Computed values

According to r2SCAN+D3(BJ)+SOC, the (11-20) surface of Zr3NbGa2C2 (P3m1) (4.9 Å film) has a D(E) averaged from about 0.2 eV below to about 0.2 eV above E_F of 0.628 states/eV per atom.
According to HSE06 hybrid DFT, Sc2CuGa2 intermetallic (C2/m, monoclinic) has a D(E) averaged from about 0.2 eV below to about 0.2 eV above E_F of 0.372 states/eV per atom.